compound; case; functional; remark; log10 k_fwd (s⁻¹) at 200 °C; log10 k_fwd (s⁻¹) at 300 °C; log10 k_fwd (s⁻¹) at 400 °C
the reaction SiH3N(CH3)2* → SiH2N(CH3)2* + H* on Si-terminated Mo3Si(110) precovered with 3.7 N(CH3)2 per nm²; 1.35 nm² cell; harmonic transition-state theory on RPBE//rev-vdW-DF2; "the layer rearranges into a higher form than its reference, and a lower one may exist; the search may have missed a lower arrangement of the layer; may be too fast, as any rise to the separated fragments isn't counted"; 12.1; 12.4; 12.5